Calculations on antipolar orthorhombic (Pbca) ZrO2 with Ge on 6.25% of the cation sites (clamped to the polar phase's (001) plane at -3% biaxial strain, in its own lowest orientation, one quasi-random Zr30Ge2O64 cell) with r2SCAN+rVV10 (remark: not checked against measurements) yield a computed energy gap (counting any defect levels) of 3.79 eV.

With RPBE on rescaled rev-vdW-DF2 geometries, we obtain for one tungsten atom incorporated at the ruthenium lattice site 4.2 Å below the ruthenium/silicon-terminated (110) surface of RuSi with the CsCl-type structure (remark: the same calculation in rev-vdW-DF2 missed its lab check on pure metals) an energy to replace one ruthenium atom with tungsten using the elemental solids as reservoirs of 1.79 eV.